DFT results

Compound  Symmetry  Case  Method  Remark  Enthalpy of formation [eV atom⁻¹]  experimental value
CaSiO$_3$  R-3c  -  DFT-PBEsol  -  -2.94  CaSiO3 (β (wollastonite), P-1): formation enthalpy -378.6 kcal/mol (298 K)
CSi$_5$N$_8$  F-43m  -  PET-OMAD-S (machine-learned potential)  -  -0.73  -
HfTi$_2$CrN$_4$  P2/m  -  PET-OMat-S (machine-learned potential)  -  -1.42  -
GaV$_3$Ta$_3$Ge  R3  -  DFT-r2SCAN  doubtful: it includes the strain energy of another functional's geometry  -0.20  -
Ag9InSnSb  P4mm  -  SevenNet-l3i5 (machine-learned potential)  -  0.00  -
Sn$_2$NS  P4/mmm  -  DFT-PBE  -  0.44  -
Hf3S4Se2  P3m1  -  DFT (LDA)  doubtful: it includes the strain energy of another functional's geometry  -1.59  -
YbGeP$_2$  P3m1  -  PET-OMat-S (machine-learned potential)  doubtful: the cells may differ in a second way, such as a distortion that only some of them made, so their differences needn't come from the stated change  -0.50  -
SnCdAs$_2$  R3m  -  PBE+D3(BJ)  -  -0.02  SnCdAs2 (I-42d): formation enthalpy -60.7 kJ/mol
ordered Sn$_{0.25}$Si$_{0.25}$Ge$_{0.5}$  P3m1  P3m1-ordered, unlike-pair fraction 33%  PET-OMAD-S (machine-learned potential)  -  0.07  -
GeSb2Se2Te2  -  sheet  PET-OMAD-S (machine-learned potential)  doubtful: it includes the strain energy of another functional's geometry  -0.15  -
GeSc$_2$Te$_4$  Cmme  -  PW91  doubtful: it includes the strain energy of another functional's geometry  -0.81  -
SnHfCl$_8$  P2  -  PET-OMat-S+D3(BJ) (machine-learned potential)  -  -1.68  -
ordered Ge$_{0.7}$Sn$_{0.3}$  Imm2  -  PBE+SOC  doubtful: it includes the strain energy of another functional's geometry  0.05  -
AlZnCuAs$_2$  Pmmm  -  DFT (LDA)  -  0.16  -
In3GaPAs3  Pm  -  revPBE  doubtful: it includes the strain energy of another functional's geometry  -0.25  -
SnHfSi$_2$O$_8$  P2  -  DFT-PBE  -  -2.45  -
HfTaTi2Si4  Pmm2  -  RPBE  doubtful: it includes the strain energy of another functional's geometry  -0.38  -
SnIn$_3$Cu$_2$Au$_2$  Pmm2  -  PET-OMat-S (machine-learned potential)  -  -0.09  -
ordered GaSe$_{0.5}$S$_{0.5}$  R3m  -  r²SCAN+D3(BJ)  -  -0.74  -
Al$_2$CuCo$_2$Ir  P-4m2  -  DFT-PBEsol  -  0.12  -
Sn$_2$HfSiO$_8$  Pm  -  MACE-MPA-0 (machine-learned potential)  -  -2.43  -
K$_2$P$_4$S$_7$  C2/c  -  DFT-r2SCAN  -  -0.52  -
Ta$_2$O$_5$  Cmmm  -  DFT-PBEsol  -  -2.88  Ta2O5 (β, orthorhombic): formation enthalpy -2047.3 kJ/mol